Formula & Space group & System & Method & Remark & Result \\
\hline
amorphous Al2O3 with 7.2 OH per 100 Å² of surface & - & MoO2Cl2 adsorbed on a full inhibitor layer of ethanethiol (bound by EtSH + OH* → C2H5S* + H2O; 4.5 per nm²), less one molecule per cell,, cell footprint 1.11 nm², gas pressure set to 10 Pa & transition-state theory on rev-vdW-DF2//r2SCAN+rVV10 & not checked against measurements; one patch of a glass that a learned potential made; the slab has a lower form; with estimated vibrations & base-10 logarithm of the equilibrium fractional coverage of the intact adsorbate at 400 °C, without reactions -6.8 \\
atomic N adsorbed on hydroxylated anatase TiO2(001), with 4.7 terminal OH per nm² & - & coverage 0.78 per nm², reacted: NH (with H from the surface, on O and Ti) & HSE06-D3//r2SCAN+rVV10 & not checked against measurements; the real surface's reconstruction is left out; other products may be lower & energy change on reactive adsorption of the gas-phase molecule (negative if exothermic) -2.01 eV \\
Al2Ca & Fd-3m & antisite disorder, long-range order parameter 0.76, where 1 is ordered and 0 random & r2SCAN on PBEsol geometries & - & approximate percentage of the projected density of states at EF on Ca atoms 48 %; approximate percentage of the projected density of states at EF on Al atoms 52 % \\
gas-phase oxidative addition RhCp + NH3 → RhH(NH2)Cp & - & - & transition-state theory with Eckart tunneling on ωB97M-V//ωB97X-D3(BJ) & this method missed its lab check on rates; needs a change of spin, so may be far slower; may be far slower at low pressure & base-10 logarithm of the probability of reaction per collision on the triplet surface at 100 °C in the high-pressure limit -7.3; base-10 logarithm of the probability of reaction per collision on the triplet surface at 200 °C in the high-pressure limit -6.5; base-10 logarithm of the probability of reaction per collision on the triplet surface at 300 °C in the high-pressure limit -5.9; base-10 logarithm of the probability of reaction per collision on the triplet surface at 400 °C in the high-pressure limit -5.5 \\
clean Si(001)-(2×1) with a top layer of Sb & - & neutral Sn atom on Si's site, 2.36 nm² supercell & ωB97M-V//r2SCAN+rVV10 & r2SCAN+rVV10 missed its lab check & E_seg(9→2), negative = favourable -0.31 eV; segregation energy from layer 9 to layer 3 (between dimer rows), negative if favorable -0.31 eV; segregation energy from layer 9 to layer 4 (between dimer rows), negative if favorable -0.21 eV; E_seg, 9th → 4th layer, under a dimer row (negative if favorable) 0.13 eV; segregation energy from the ninth to the sixth atomic layer, negative if favourable -0.01 eV \\
RuAl & No. 221 & substrate-free layer, 0.75 nm thick, parallel to the (100) plane, 5 atomic layers thick, Al-terminated top and bottom, top side covered with 5.6 ordered O adatoms per nm² & r²SCAN & not checked against measurements & energy of adsorption per oxygen atom from 1/2 O2, negative when bound, neglecting zero-point vibrations -3.15 eV \\
bare W(110) slab & - & reaction MoOF4 → MoOF3* + F*, cell footprint 1.13 nm², gas pressure set to 10 Pa & transition-state theory on optB88-vdW//r2SCAN+rVV10 & r2SCAN+rVV10 missed its lab check on sticking probabilities; a lower path may exist; other bonds change too; the adsorbed molecule has a nearly broken bond; with estimated vibrations & log10[k(250 °C)/s⁻¹] for the adsorbed precursor state reacting 11.6 \\
non-crystalline Si3N4 with 4.3 surface NH2 and 4.3 surface NH per square nanometer & - & tetrakis(dimethylamido)hafnium adsorbed on a full inhibitor layer of benzotriazole (bound by benzotriazole + NH2* → C6H4N3* + NH3; 3.4 per nm²), less one molecule per cell,, surface cell area 1.16 nm² & transition-state theory on ωB97M-V//r2SCAN+rVV10 & not checked against measurements; one patch of a glass that a learned potential made; the slab has a lower form; with estimated vibrations & Arrhenius desorption activation energy of the intact molecule at 250 °C 1.14 eV; log10 of the rate constant for non-dissociative desorption in s⁻¹ at 150 °C 5.5; log10 of the rate constant for non-dissociative desorption in s⁻¹ at 250 °C 8.1; log10 of the rate constant for non-dissociative desorption in s⁻¹ at 350 °C 9.9 \\
Ge–Si oxidation by HOCl(aq) in SiGe modeled as the Ge(SiH3)(OH)2-SiH3 cluster & - & reactants plus 3 explicit H2O, etchant conc. 1 M, multistep oxidative route & r2SCAN-D4/SMD//B3LYP-D4 & this method missed its lab check; the change with temperature is unreliable; ωB97M-V's barriers for Ge and SiGe are far above those from measured etch rates & log10 of the reaction rate per bond in 1/s from the Eyring equation at 80 °C with 1 M etchant 3.8 \\
bare AlN(10-10) & - & O atom (in O2; bonded to O, and to Al of the surface; one of 2 alike) of reacted H2O2 (split into O2 (on Al) and 2 × H (on N)), coverage 1.08 per nm² & HSE06 ΔSCF on r2SCAN+rVV10 geometries & its lab check passed, but had no case like this; other products may be lower; less sure, as electrons probably drifted into a level that the hole pulls down & binding energy Eb of the oxygen 1s level with respect to the vacuum level of the surface without adsorbates (calibrated to one measured line) 535.45 eV \\
asymmetric Σ75 CSL boundary (3 -4 0)/(2 -11 10) (52.2°) with N solute atoms in BCC Mo & - & lowest-energy structure located, 2.69 solutes per nm² & PBEsol + Landauer transport & the same calculation in r2SCAN missed its lab check on pure metals' clean boundaries & segregation-induced change in GB specific resistance 0.096 fΩ m²; area-specific resistance 1.00 fΩ m²; mean electron reflectance with the (3 -4 0) grain as the incident side 55.3 %; mean electron reflectance with the (2 -11 10) grain as the incident side 54.6 %; areal Landauer conductance 0.5479 ×10¹⁵ S/m² \\
CH3Cl on Cu(111) & - & - & rev-vdW-DF2 & - & change in zero-point energy upon adsorption 0.02 eV; net atoms-in-molecules (AIM) charge of the adsorbate 0.01 e; work-function difference between the surface with and without the adsorbate, one adsorbate per 0.9 nm² -0.72 eV; highest harmonic vibrational frequency of the adsorbate 3084 cm-1 \\
capacitor at V = 0 (film: wurtzite Al0.67Sc0.33N (0001), both electrodes: TiC (111) with Ti termination) & - & tFE = 8 cation layers, ordered alloy (minority-cation zigzag chains), B1-TiC strained to match the FE, single domain, abrupt electrode/FE interfaces & spin-polarized r2SCAN+rVV10 on geometries relaxed without spin & the same calculation in r2SCAN+rVV10 missed its lab check; the electrode is strained by up to 7.1%; a band edge is near the Fermi level in r2SCAN+rVV10, so carriers may spill into the film; includes any change in the interface's bonding & ferroelectric modulation of the electron barrier height (polarisation away from minus towards the electrode) 0.39 eV \\
gaseous Rh(allyl)(CO)3 & - & name: (allyl)tricarbonylrhodium & ωB97M-V//ωB97X-D3(BJ) & - & C(2p) character of the attached electron's orbital in the anion's rearranged structure 57 %; Rh(4d) character of the attached electron's orbital in the anion's rearranged structure 18 %; O(2p) character of the attached electron's orbital in the anion's rearranged structure 10 %; C(2s) character of the attached electron's orbital in the anion's rearranged structure 8 %; added-electron MO fraction not in occupied free-atom subshells, rearranged anion 7 %; r.m.s. radius of the captured electron's orbital in the anion after structural rearrangement 2.4 Å \\
amorphous In-Ga oxide (In:Ga = 1:1) & - & O atom (bonded to 1 In and 2 Ga; 3.18 Å from the defect) at an O vacancy holding one H (charge -1; as H on metal; the missing O was bonded to 1 In and 2 Ga; nearest metals Ga at 1.9 Å, Ga at 2.1 Å, In at 2.2 Å, In at 3.5 Å and Ga at 3.7 Å) & r²SCAN & not checked against measurements; a learned potential made the glass; metals trap two of the electrons, and in HSE06 such forms are almost never as stable as charge +1; without the cell's charged background, about 0.2 eV higher per unit of positive charge; with the core hole its sign may differ & initial-state ΔBE(O 1s) vs. the O mean in the defect-free film -0.19 eV; initial-state ΔBE(O 1s) vs. the same atom without the defect -0.33 eV \\
ordered Hf0.5Zr0.5O2 & No. 7 & tungsten substitutional on hafnium, μ_tot(q = -1) = 3 μB, μ_tot(q = -2) = 2 μB & HISS & one charge is never the lowest (negative U); this method missed its lab check & charge-state transition level (2-/1-) referenced to the VBM 5.93 eV; charge-state transition level (2-/1-) under the CBM 0.56 eV \\